Simulation summary

We ran r2SCAN-D4/SMD//B3LYP-D4 on the reaction of the H2PO4⁻ anion with TaO(OH)2–OTaO(OH)2 (model compound for Ta2O5) that cleaves the Ta–O linkage in water (extra explicit H2O: 3, etchant: 1 mol/L, path: alternative to lowest found, mechanism: metal binds incoming group first) (remark: this method missed its lab check; rough, as a constrained structure stands in for a saddle; the metal has fewer neighbors than in many solids, so may react far more easily than its film; the metal may hold too few waters; ωB97M-V's barriers on metals are below measured ones; forms with a further bridge, which can be much lower, were left out) and found that its Δ‡G at 25 °C (greatest increase from the reactants or any preceding local minimum) is 68.1 kJ/mol. We ran ωB97M-V/C-PCM//B3LYP-D4 on H2PO4⁻-promoted Si–O bond hydrolysis of the SiO2 cluster model SiF3-OSi(OH)3 in water (1 M etchant plus 3 more explicit water molecules, associative channel, second alternative to the lowest channel identified) (remark: this method missed its lab check; the vibrations don't confirm a saddle) and found that its Δ‡G at 25 °C (greatest increase from the reactants or any preceding local minimum) is 60.3 kJ/mol. We ran LC-ωPBE-D3(BJ)/SMD//B3LYP-D4 on the aqueous cleavage of the Si-O bond of Si(OH)-O at a corner of the cube Si8O12, whose other corners bear H (a cluster model of SiO2) by water (alt. to lowest path found, associative mechanism, pure H₂O, 3 additional explicit H₂O) (remark: this method missed its lab check) and found that its Δ‡G at 25 °C (greatest increase from the reactants or any preceding local minimum) is 100.0 kJ/mol. When the aqueous cleavage of the Si-H bond of Si(SiH3)3-H (a cluster model of silicon) by HF with acetic acid (3 further explicit waters, etchant at 1 mol/L, its parts already together, direct path with no adduct) is calculated with ωB97M-V/SMD//B3LYP-D4 (remark: this method missed its lab check), the Δ‡G at 25 °C (greatest increase from the reactants or any preceding local minimum) is 89.2 kJ/mol and the log10 of the per-bond transition state theory rate in s⁻¹ at 25 °C with 1 M preformed etchant complex is -2.8. When the reaction of HCl with Si(GeH3)(OH)2–GeH3 (model compound for SiGe) that cleaves the Si–Ge linkage in aqueous solution (3 additional explicit water molecules, 1 M preassociated etchant, direct pathway without adduct formation) is calculated with LC-ωPBE-D3(BJ)/SMD//B3LYP-D4 (remark: this method missed its lab check; ωB97M-V's barriers for Ge and SiGe are far above those from measured etch rates), the Δ‡G at 25 °C (greatest increase from the reactants or any preceding local minimum) is 110.2 kJ/mol and the log10 of the per-bond transition state theory rate in s⁻¹ at 25 °C with 1 M preformed etchant complex is -6.5. When the aqueous cleavage of the Si-Cl bond of Si(SiH3)3-Cl (a cluster model of silicon after a halogen's etch) by F⁻ (2 further explicit waters, etchant at 1 mol/L, associative path) is calculated with ωB97M-V/C-PCM//B3LYP-D4 (remark: this method missed its lab check; rough, as its top isn't a saddle), the Δ‡G at 25 °C (greatest increase from the reactants or any preceding local minimum) is 31.2 kJ/mol and the log₁₀(k_TST/s⁻¹) per bond (25 °C, [etchant] = 1 M) is 7.3. When the aqueous-phase reaction SiH3-SiH3 + HF2⁻ (Si–Si cleavage, Si cluster model) (extra explicit waters: 3, etchant: 1 M, mechanism: associative, path: alternative to the lowest found) is calculated with r2SCAN-D4/SMD//B3LYP-D4 (remark: this method missed its lab check), the Δ‡G at 25 °C (greatest increase from the reactants or any preceding local minimum) is 91.6 kJ/mol. When the aqueous cleavage of the Si-C bond of SiF-CH2 at a corner of the cage Si4(CH2)6, whose other corners bear H (a cluster model of SiC) by water (alt. to lowest path found, associative mechanism, pure H₂O, 3 additional explicit H₂O) is calculated with r2SCAN-D4/SMD//B3LYP-D4 (remark: this method missed its lab check), the Δ‡G at 25 °C (greatest increase from the reactants or any preceding local minimum) is 183.5 kJ/mol. We ran ωB97M-V/SMD//B3LYP-D4 on the aqueous oxidation of the Si-Si bond of Si(OSiH3)2(SiH3)-SiH3 (a cluster model of silicon under its native oxide) by HO2⁻ (3 additional explicit water molecules, 1 M etchant, stepwise oxidation) (remark: this method missed its lab check; rough, as its top isn't a saddle) and found that its Δ‡G at 25 °C (greatest increase from the reactants or any preceding local minimum) is 23.5 kJ/mol, its log₁₀(k_TST/s⁻¹) per bond (25 °C, [etchant] = 1 M) is 8.7 and its log10 of the dilute-limit bimolecular TST rate constant per bond in M⁻¹ s⁻¹ at 25 °C is 8.7. We ran PBE0-D3(BJ)/SMD//B3LYP-D4 on the NH3-facilitated splitting of the Si–N linkage of SiF3-N(SiH3)2 (a molecular model of silicon nitride) by water in aqueous media (3 additional explicit water molecules, 1 M etchant, associative mechanism) (remark: this method missed its lab check; ωB97M-V's Si-N barriers are far below those from measured etch rates) and found that its Δ‡G at 25 °C (greatest increase from the reactants or any preceding local minimum) is 50.1 kJ/mol and its log₁₀(k_TST/s⁻¹) per bond (25 °C, [etchant] = 1 M) is 4.0. When the aqueous oxidation of the Si-Sb bond of SiH2(OH)-SbH2 (a cluster model of antimony-doped silicon) by H2O2 (alternative to the lowest reaction path found, via single-step oxidation, 3 extra explicit waters, c(etchant) = 1 mol/L) is calculated with r2SCAN-D4/SMD//B3LYP-D4 (remark: this method missed its lab check), the Δ‡G at 25 °C (greatest increase from the reactants or any preceding local minimum) is 53.1 kJ/mol. When the NH3-facilitated splitting of the Si–N linkage of Si(OH)3-NH2 (a molecular model of silicon nitride) by water in aqueous media (3 additional explicit water molecules, 1 M etchant, associative mechanism) is calculated with DLPNO-CCSD(T)/CBS//B3LYP-D4 plus ωB97M-V/SMD solvation (remark: this method missed its lab check; ωB97M-V's Si-N barriers are far below those from measured etch rates), the Δ‡G at 25 °C (greatest increase from the reactants or any preceding local minimum) is 49.8 kJ/mol and the log₁₀(k_TST/s⁻¹) per bond (25 °C, [etchant] = 1 M) is 4.1. We ran ωB97M-V/SMD//B3LYP-D4 on Si–O bond cleavage in Si(OH)3-OSn(OH)3 (tin silicate cluster model) by H3PO4 in aqueous solution (extra explicit waters: 3, etchant: 1 M, mechanism: associative, path: alternative to the lowest found) (remark: this method missed its lab check; the metal has fewer neighbors than in many solids, so may react far more easily than its film; the metal may hold too few waters; forms with a further bridge, which can be much lower, were left out) and found that its Δ‡G at 25 °C (greatest increase from the reactants or any preceding local minimum) is 56.9 kJ/mol. When the aqueous cleavage of the Sb-O bond of Sb(OH)2-OSb(OH)2 (a cluster model of the native oxide of a III-V compound of Sb) by HF2⁻ (extra explicit waters: 3, etchant: 1 M, mechanism: associative, path: alternative to the lowest found) is calculated with ωB97M-V/C-PCM//B3LYP-D4 (remark: this method missed its lab check; rough, as a constrained structure stands in for a saddle), the Δ‡G at 25 °C (greatest increase from the reactants or any preceding local minimum) is 29.4 kJ/mol. When the breaking of the germanium–germanium bond in GeH(GeH3)(SiH3)-GeH3 (a molecular model of SiGe) by the OH⁻ ion in water (microsolvated by 3 additional H2O, c(etchant) = 1 mol/L, direct path without an adduct) is calculated with ωB97M-V/SMD//B3LYP-D4 (remark: this method missed its lab check; ωB97M-V's barriers for Ge and SiGe are far above those from measured etch rates), the Δ‡G at 25 °C (greatest increase from the reactants or any preceding local minimum) is 115.7 kJ/mol, the log₁₀(k_TST/s⁻¹) per bond (25 °C, [etchant] = 1 M) is -7.5 and the log10 of the dilute-limit bimolecular TST rate constant per bond in M⁻¹ s⁻¹ at 25 °C is -7.5. When the aqueous cleavage of the Si-O bond of SiF3-OSi(OH)3 (a cluster model of SiO2) by H2PO4⁻ (3 further explicit waters, etchant at 1 mol/L, associative path) is calculated with r2SCAN-D4/SMD//B3LYP-D4 (remark: this method missed its lab check), the Δ‡G at 25 °C (greatest increase from the reactants or any preceding local minimum) is 36.3 kJ/mol and the log₁₀(k_TST/s⁻¹) per bond (25 °C, [etchant] = 1 M) is 6.4. We ran r2SCAN-D4/SMD//B3LYP-D4 on the aqueous cleavage of the Si-F bond of Si(OSiH3)3-F (a cluster model of fluorinated SiO2) by NH3 (3 additional explicit water molecules, 1 M etchant, associative mechanism) (remark: this method missed its lab check) and found that its Δ‡G at 25 °C (greatest increase from the reactants or any preceding local minimum) is 86.4 kJ/mol and its log₁₀(k_TST/s⁻¹) per bond (25 °C, [etchant] = 1 M) is -2.3. We ran PBE0-D3(BJ)/SMD//B3LYP-D4 on the rupture of the Si–N linkage of the Si(NH2)2-NH moiety in a ring-shaped silicon nitride model cluster, Si(NH2)2NH(SiH2NH)3, by HF in water (3 additional explicit water molecules, 1 M etchant, associative mechanism) (remark: this method missed its lab check; probably overstates the barrier, as another protonated group would leave first; ωB97M-V's Si-N barriers are far below those from measured etch rates) and found that its Δ‡G at 25 °C (greatest increase from the reactants or any preceding local minimum) is 55.4 kJ/mol and its log₁₀(k_TST/s⁻¹) per bond (25 °C, [etchant] = 1 M) is 3.1. We ran ωB97M-V/SMD//B3LYP-D4 on the aqueous cleavage of the In-N bond of In(OH)F(H2O)-NHIn(OH)2(H2O) (a cluster model of InN) by water (3 further explicit waters, in pure water, hydrolysis) (remark: this method missed its lab check; the metal has fewer neighbors than in many solids, so may react far more easily than its film; the metal may hold too few waters; ωB97M-V's barriers on metals are below measured ones; forms with a further bridge, which can be much lower, were left out) and found that its Δ‡G at 25 °C (greatest increase from the reactants or any preceding local minimum) is 67.5 kJ/mol and its log10 of the pseudo-first-order Eyring rate constant per bond in s⁻¹ at 25 °C in pure water is 1.0. We ran r2SCAN-D4/SMD//B3LYP-D4 on the aqueous cleavage of the Si-N bond of Si(NH2)3-NHSiH3 (a cluster model of silicon nitride) by acetic acid (extra explicit waters: 3, etchant: 1 M, mechanism: associative, path: alternative to the lowest found) (remark: this method missed its lab check; ωB97M-V's Si-N barriers are far below those from measured etch rates) and found that its Δ‡G at 25 °C (greatest increase from the reactants or any preceding local minimum) is 98.3 kJ/mol. When the aqueous cleavage of the Ge-H bond of Ge(SiH3)2F-H (a cluster model of SiGe) by water (3 further explicit waters, in pure water, associative path) is calculated with LC-ωPBE-D3(BJ)/SMD//B3LYP-D4 (remark: this method missed its lab check; ωB97M-V's barriers for Ge and SiGe are far above those from measured etch rates), the Δ‡G at 25 °C (greatest increase from the reactants or any preceding local minimum) is 134.5 kJ/mol and the log10 of the pseudo-first-order Eyring rate constant per bond in s⁻¹ at 25 °C in pure water is -10.8. When the aqueous cleavage of the Zn-O bond of Zn(OH)(H2O)2-OSn(OH)3 (a cluster model of an oxide of In, Ga, Zn or Sn, such as IGZO or ITO) by HCl (3 further explicit waters, etchant at 1 mol/L, its parts already together, a path on which the metal first binds the new group) is calculated with ωB97M-V/SMD//B3LYP-D4 (remark: this method missed its lab check; the metal has fewer neighbors than in many solids, so may react far more easily than its film; the metal may hold too few waters; ωB97M-V's barriers on metals are below measured ones; forms with a further bridge, which can be much lower, were left out), the Δ‡G at 25 °C (greatest increase from the reactants or any preceding local minimum) is 21.2 kJ/mol and the log10 of the per-bond transition state theory rate in s⁻¹ at 25 °C with 1 M preformed etchant complex is 9.1. We ran ωB97M-V/SMD//B3LYP-D4 on Si–O scission by 2 HF(aq) in the Si(OH)F2-OSiH3 cluster representing SiO2 (extra explicit H2O: 3, etchant: 1 mol/L, preassociated, mechanism: associative) (remark: this method missed its lab check) and found that its Δ‡G at 25 °C (greatest increase from the reactants or any preceding local minimum) is 36.3 kJ/mol and its log10 of the per-bond transition state theory rate in s⁻¹ at 25 °C with 1 M preformed etchant complex is 6.4. When Ge–Si bond cleavage in GeHF2-SiH3 (a cluster model of SiGe) by F⁻ in aqueous solution (3 additional explicit water molecules, 1 M etchant, associative mechanism) is calculated with ωB97M-V/C-PCM//B3LYP-D4 (remark: this method missed its lab check; B3LYP-D4 and ωB97M-V disagree, so the saddle may be misplaced; ωB97M-V's barriers for Ge and SiGe are far above those from measured etch rates), the Δ‡G at 25 °C (greatest increase from the reactants or any preceding local minimum) is 139.0 kJ/mol and the log₁₀(k_TST/s⁻¹) per bond (25 °C, [etchant] = 1 M) is -11.6.